r2SCAN+rVV10//rev-vdW-DF2 predicts that the reaction SiH4* → SiH3* + H* on Mo(110) precovered with 8.9 Cl per nm² (1.12 nm² cell) (remark: the same calculation in rev-vdW-DF2 missed its lab check on clean surfaces' barriers; the layer rearranges into a higher form than its reference, and a lower one may exist; the barrier may be far too high, as the top wasn't joined to the reactant; getting through the layer probably has a higher barrier; no saddle, as the path falls straight to the products) has a proposed-path peak energy vs. separately adsorbed products of 0.36 eV and a maximum energy along the proposed reaction path, relative to the gas-phase reactant of 0.03 eV.
optB88-vdW//rev-vdW-DF2 predicts that the dissociation of adsorbed O2 into 2 adsorbed O atoms on Ru(0001) at an EtCp coverage of 1.9 nm⁻² (A = 1.59 nm²) (remark: the same calculation in rev-vdW-DF2 missed its lab check on clean surfaces' barriers; no saddle, as the path falls straight to the products; the top lies below the separated reactants or products) has a proposed-path peak energy vs. separately adsorbed products of 3.34 eV.